| compound | symmetry | case | theory | ionization potential (IP) [eV] |
|---|---|---|---|---|
| orthorhombic Ba₄P₂O | Cmce | (110)-oriented surface, slab thickness = 13.0 Å | r²SCAN | 2.42 |
| monoclinic Rb₂CdSbH | P2₁/m | (010)-oriented surface, slab thickness = 7.1 Å | HSE06 | 3.09 |
| AgPbI3 | Cmc21 | sheet, 2 layers | LDA | 6.27 |
| orthorhombic Y₂GeSb | Cmcm | (001)-oriented surface, slab thickness = 4.1 Å | SG4 | 3.31 |
| orthorhombic MgB₂C₂ | Pnnm | (001)-oriented surface, slab thickness = 5.5 Å | r²SCAN | 5.24 |
| LuBiO2 | R-3m | (11-20) surface, 3.4 Å film | HSE06 | 3.98 |
| hexagonal NaGeP | P6₃mc | (112̄0)-oriented surface, slab thickness = 3.6 Å | r²SCAN | 3.69 |
| SrRuSb2 | P4/nmm | (100) surface, 4.4 Å film | v2-sregTM | 4.24 |